First-principles data

We ran DFT (r2SCAN) on ordered Ta$_{3}$Mo$_{0.5}$W$_{1.5}$ (Amm2, No. 38) and found that its electronic DOS in a window of about ±0.2 eV centered on the Fermi energy is 0.812 states/eV per atom.
We ran DFT (LDA) on Pd$_{2}$VTa (P4mm, No. 99) and found that its electronic DOS in a window of about ±0.4 eV centered on the Fermi energy is 0.881 states/eV per atom.
When Li$_{2}$O (P4$_{2}$/mnm, No. 136) (uniaxially strained by -0.75% along [100]) is calculated with rigid-ion Morse (force field), the E$_{strain}$ is 0.047 meV/atom and the σ$_{uniaxial}$ (tensile > 0) is -0.215 GPa.
We ran GW (G₀W₀@r²SCAN) on C$_{2}$H$_{3}$AgClN (P2$_{1}$/m, No. 11) (pressurized to 1.5 GPa) and found that its computed smallest direct gap is 5.450 eV.
When PoGa$_{2}$S$_{4}$ (I4/m, No. 87) ((001) biaxial strain, ε = +2.4%) is calculated with DFT (PBEsol), the E$_{strain}$ is 2.848 meV/atom and the mean biaxial stress (tension positive) is 0.748 GPa.
We ran PET-OMat-S (machine-learned potential) on Y$_{2}$MgGeO$_{6}$ (R$\bar{3}$, No. 148) (remark: without LO-TO splitting) and found that its highest-frequency Γ mode without LO–TO splitting is 678 cm-1.
We ran DFT (r2SCAN) on Cu$_{2}$MgBa (R$\bar{3}$m, No. 166) and found that its electronic DOS in a window of about ±0.2 eV centered on the Fermi energy is 0.550 states/eV per atom, its ⟨v$_{F}$⟩ is 5.605 10⁵ m/s, its unscreened plasma energy averaged over polarisation directions is 4.878 eV, its ab-plane unscreened plasma frequency is 5.444 eV, its c-axis unscreened plasma energy is 3.480 eV and its orientation-averaged ρλ product is 14.15 10⁻¹⁶ Ω m².
We ran DFT (r2SCAN) on CdLiPO$_{4}$ (I$\bar{4}$, No. 82) (remark: without LO-TO splitting) and found that its highest-frequency Γ mode without LO–TO splitting is 1019 cm-1.